| Compound | System | Method | Remark | ΔE_B(Hf 4f7/2) relative to the substrate line [eV] |
|---|---|---|---|---|
| OH-terminated m-HfO2(-111) (terminal OH: 2.3 nm⁻², bridging OH: 2.3 nm⁻²) | surface Hf atom (bonded to 6 O, and to Cl of the adsorbate; 1.7 Å below the adsorbate-free surface's top heavy atom) beside the adsorbed product of the step O-H* + O-HfCl3* → (O)2HfCl2* + HCl (earlier: HfCl4 binds at O-H and loses Cl as HCl), adsorbed at a surface density of 0.76 × 10¹⁴ per cm² | PBEsol ΔSCF on r2SCAN+rVV10 geometries | its lab check passed, but had no case like this; the product may have lower forms; less sure for a transition metal in a compound | 0.32 |